InBP2 (P3m1), +0.75% biaxial strain in the (0001) plane
functional: GGA-PBEsol
computed band gap: 0.00 eV

ordered Hf0.125Ti0.875O2 (No. 1)
functional: GW (G0W0 from r²SCAN)
computed band gap: 3.88 eV

NbSn2Se6 (C2/m), at 0.5 GPa
functional: rVV10
computed band gap: 0.00 eV

Zr2Pt2O (No. 123)
functional: BEEF-vdW
computed band gap: 0.00 eV

Pd3ZrSi5 (No. 44)
functional: LAK
computed band gap: 0.00 eV

PdNb5TiTa (No. 71), +2.4% strain applied along the [100] axis
functional: BEEF-vdW
computed band gap: 0.00 eV

CuPdPt2Sc4 (No. 166)
functional: PBEsol+DMFT
computed band gap: 0.00 eV

Hg3Pb3S2Se4 (No. 8)
functional: mBJ
computed band gap: 1.07 eV

Zr2TiAg3 (P4/mmm), on the lattice of Zr2TiZn3
functional: GGA-PBEsol
computed band gap: 0.00 eV

PtZrHfTe6 (No. 156)
functional: TPSS
computed band gap: 0.00 eV

LuCsTe2 (No. 194)
functional: CAM-B3LYP+SOC
computed band gap: 4.35 eV

AlCuHf4 (No. 123), lattice fixed to that of Ti4CuAl
functional: r²SCAN-L
computed band gap: 0.00 eV